DFT results

We ran r²SCAN on CaNiIr2Al4 in R-3m and found that its sizes of spin moments (with spin-orbit coupling, Ni) is 0.21 μB and its net spin moment (with spin-orbit coupling) is 0.58 μB per formula unit. When SrInP in Pnma is calculated with r²SCAN+rVV10, the absorption of a small sphere in water (400 to 700 nm) is 8.7 μm²/μm³ and the absorption of a small sphere in water (700 to 1350 nm) is 4.1 μm²/μm³. We ran r²SCAN+U on BaYCr$_{2}$O$_{8}$ in C2, No. 5 and found that its bulk modulus is 54 GPa. When BaBi$_{2}$O$_{6}$ in P-31m, No. 162 is calculated with r²SCAN, the electrons per atom (filled shells, O 2p) is 5.0 and the band centre from the valence band top (filled shells, O 2p) is -1.35 eV. When Ni3RhPt4 in I4/mmm is calculated with r²SCAN, the permittivity at 633 nm (ε1) is -20 and the permittivity at 633 nm (ε2) is 27. When C$_{15}$H$_{12}$O$_{7}$ in P-1, No. 2 is calculated with r²SCAN+rVV10, the electron effective mass is 3.50 electron masses. We ran r²SCAN+rVV10 on La$_{4}$BiTe$_{2}$Se in P2/m, No. 10 and found that its colour CIELAB (L*) is 57, its colour CIELAB (a*) is -2, its colour CIELAB (b*) is -4 and its colour CIELAB (C*) is 4. We ran r²SCAN on Cu$_{5}$AuGe in Cmmm, No. 65 and found that its nearest neighbours (Cu–Cu) is 2.52 Å, its nearest neighbours (Cu–Ge) is 2.52 Å and its nearest neighbours (Cu–Au) is 2.61 Å. We ran r²SCAN+rVV10 on Ba$_{2}$AuP in R-3m, No. 166 and found that its nearest neighbours (Ba–P) is 3.18 Å and its nearest neighbours (Ba–Au) is 3.42 Å. When HfCoRhAl in F-43m, No. 216 is calculated with r²SCAN, the sizes of spin moments (with spin-orbit coupling, Co) is 1.37 μB. We ran r²SCAN on YMgSi in Pnma, No. 62 and found that its magnetisation is 0.086 T and its spin polarisation at Fermi level is 15 %. We ran r²SCAN on HfRhPdPt in Pmmm, No. 47 and found that its elastic constant (C44) is 129 GPa, its elastic constant (C55) is 130 GPa and its elastic constant (C66) is 126 GPa. We ran r²SCAN+rVV10 on Ag$_{2}$SnTe$_{3}$ in Fdd2, No. 43 and found that its formation energy is -0.1 eV per atom. We ran r²SCAN on ZnGaAl3 in P21/m and found that its formation energy is 0.1 eV per atom. We ran r²SCAN+U on TlBe2WF8 in R-3 and found that its electron effective mass is 0.66 electron masses. We ran r²SCAN+rVV10 on K$_{3}$Ce$_{3}$MnS$_{8}$ in R-3m, No. 166 and found that its site moments (Ce) is 0.44 μB and its site moments (Mn) is 4.40 μB.